With PET-MAD-S 1.6 (machine-learned potential), we obtain for cubic HfO₂ an energy relative to the P21/c structure of 82.44 meV/atom.
Calculations on alpha-WO₃ in #129 with BLYP (remark: doubtful) yield an energy relative to the P21/c structure of 3.67 meV/atom.